Within MACE-MPA-0 (machine-learned potential), FeBi2 [#58] (remark: doubtful: it relaxed to a cell whose proportions differ from the given one's by over 8%) is found to have a lowest Γ-point phonon frequency excluding acoustic modes (imaginary reported as negative) of 55.24 cm⁻¹.